r²SCAN+rVV10 gives HBr adsorbed on Mo(110)-(2×1)-O with 0.5 ML O in threefold hollows (coverage 0.89 per nm², reacted: split into Br (on Mo) and H (on Mo), 1 Br-H bond opened) a shortest bond from adsorbate Br to surface Mo of 2.64 Å and a shortest bond from adsorbate H to surface Mo of 1.85 Å.